Formula  Space group  Case  Theory  Remark  Result
BaNi2P2  I4/mmm  at 3 GPa  optPBE-vdW  -  lowest zone-center optical phonon frequency (negative if imaginary) 102.0 cm⁻¹
TiAg₂BeSe₄  I-4  -  r²SCAN  -  electron effective mass 1.10 m_0
MoMgSe₄  C2/c  -1.5% biaxial strain in the (010) plane  rVV10  without LO-TO splitting  highest optical phonon frequency at Γ 307 cm⁻¹
PdCaH₆  R-3m  -  r²SCAN  -  hole conductivity effective mass (directional harmonic mean) 0.367 m_0